First-principles data

HSE06 gives a neutral missing Ta atom in Ru3Ta (C2/m) (simulation box of 32 atoms) an electronic DOS in a window of about ±0.4 eV centered on the Fermi energy of 0.853 states/eV per atom.
SCAN predicts that Fe4SiGe3 (Im-3m) has an electronic DOS in a window of about ±0.4 eV centered on the Fermi energy of 0.318 states/eV per atom and an energy of mixing ΔE_mix (reference states: FeSi and FeGe, both in space group Pm-3m) of 30.02 meV/atom.
OFR2 predicts that CoLaC (P21/c) has an electronic DOS in a window of about ±0.4 eV centered on the Fermi energy of 0.518 states/eV per atom.
PBEsol predicts that Ga4Ti8CN3 (P-3m1) has an electronic DOS in a window of about ±0.4 eV centered on the Fermi energy of 0.420 states/eV per atom.
PBEsol predicts that substitutional Se on the Mo site in cubic perovskite MoBaO3 (12.5% Se-doped) has an electronic DOS in a window of about ±0.4 eV centered on the Fermi energy of 0.349 states/eV per atom.
SCAN+rVV10 gives a free-standing 2D crystal of Ge9S9AsSe8 (widely separated impurity pair) an electronic DOS in a window of about ±0.4 eV centered on the Fermi energy of 0.027 states/eV per atom.
rVV10 gives substitutional Br on the S site (next to 3 Ti) in MoTiS2Se2 (P3m1) (1 in every 8 substituted) an electronic DOS in a window of about ±0.4 eV centered on the Fermi energy of 0.349 states/eV per atom.
BEEF-vdW gives substitutional C on the B site in Co21Mn2B6 (Fm-3m) (1 in every 6 substituted) an electronic DOS in a window of about ±0.4 eV centered on the Fermi energy of 1.190 states/eV per atom, a spin polarization ratio near the Fermi energy of -36.12 %, a net spin magnetisation per cell of 29.11 Bohr magnetons and a largest local magnetic moment (spin contribution) of 3.120 Bohr magnetons.